* CuInGeSe₄ (space group #82): r2SCAN+rVV10 rms vibrational amplitude of selenium in the c direction at 298 K 0.113 Å, Se RMS displacement ⊥ c at 298 K 0.109 Å
* KV(HPO3)2 (space group Cmc21): r2SCAN+U √⟨u_a²⟩ of K at 298 K 0.140 Å, rms displacement u_rms of K along [010] at T = 298 K 0.142 Å, rms vibrational amplitude of potassium in the c direction at 298 K 0.134 Å, √⟨u_a²⟩ of V at 298 K 0.068 Å, rms displacement u_rms of V along [010] at T = 298 K 0.070 Å, rms vibrational amplitude of vanadium in the c direction at 298 K 0.104 Å
* Mg₂CdTe₃ (space group #9): r2SCAN+rVV10 √⟨u_a²⟩ of Te at 298 K 0.131 Å, rms displacement u_rms of Te along [010] at T = 298 K 0.130 Å, rms vibrational amplitude of tellurium in the c direction at 298 K 0.132 Å
* ordered K₀.₅Li₀.₅NH₂SO₃ (space group #4): DFT-r2SCAN √⟨u_a²⟩ of S at 298 K 0.118 Å, rms displacement u_rms of S along [010] at T = 298 K 0.116 Å, rms vibrational amplitude of sulfur in the c direction at 298 K 0.126 Å, √⟨u_a²⟩ of O at 298 K 0.154 Å, rms displacement u_rms of O along [010] at T = 298 K 0.152 Å, rms vibrational amplitude of oxygen in the c direction at 298 K 0.164 Å
* ZnGaAlF6 (space group P312): DFT-r2SCAN rms vibrational amplitude of fluorine in the c direction at 298 K 0.161 Å, F RMS displacement ⊥ c at 298 K 0.135 Å
* MnAsO4·H2O (space group C2/c): r2SCAN+U √⟨u_a²⟩ of Mn at 298 K 0.077 Å, rms displacement u_rms of Mn along [010] at T = 298 K 0.076 Å, rms vibrational amplitude of manganese in the c direction at 298 K 0.075 Å, √⟨u_a²⟩ of H at 298 K 0.150 Å, rms displacement u_rms of H along [010] at T = 298 K 0.154 Å, rms vibrational amplitude of hydrogen in the c direction at 298 K 0.154 Å
* HfP₂Se₆ (space group #146): r2SCAN+rVV10 rms vibrational amplitude of hafnium in the c direction at 298 K 0.124 Å, Hf RMS displacement ⊥ c at 298 K 0.096 Å, rms vibrational amplitude of phosphorus in the c direction at 298 K 0.109 Å, P RMS displacement ⊥ c at 298 K 0.099 Å, rms vibrational amplitude of selenium in the c direction at 298 K 0.127 Å, Se RMS displacement ⊥ c at 298 K 0.116 Å
* BaAg₂GeSe₂S₂ (space group #5): r2SCAN+rVV10 √⟨u_a²⟩ of Ge at 298 K 0.102 Å, rms displacement u_rms of Ge along [010] at T = 298 K 0.095 Å, rms vibrational amplitude of germanium in the c direction at 298 K 0.102 Å, √⟨u_a²⟩ of Se at 298 K 0.125 Å, rms displacement u_rms of Se along [010] at T = 298 K 0.110 Å, rms vibrational amplitude of selenium in the c direction at 298 K 0.113 Å
* GaAlSe₃ (space group #9): r2SCAN+rVV10 √⟨u_a²⟩ of Se at 298 K 0.103 Å, rms displacement u_rms of Se along [010] at T = 298 K 0.104 Å, rms vibrational amplitude of selenium in the c direction at 298 K 0.108 Å